Formula & Symmetry & System & Method & Remark & Result \\
\hline
La3Cu4P4O2 & I4/mmm & (107) surface, ending in Cu over O & r2SCAN meta-GGA & - & WF 4.03 eV \\
LiVCl4 & No. 2 & - & r2SCAN+U+rVV10 & - & formation energy per atom -1.68 eV atom⁻¹ \\
Ba2CaPd3O6 & No. 69 & lanthanum substitutional on barium, site 8f at 0.25 0.25 0.25 & HSE06 hybrid DFT & further charges may be stable & (+/0) donor level above the valence band 1.92 eV; (+/0) donor level below the conduction band 1.14 eV \\
Y7Pd2Se2 (010) & No. 44 & a half-occupied layer of YSe2 termination above Y & r2SCAN meta-GGA & - & γ_surf 0.85 J/m^2 \\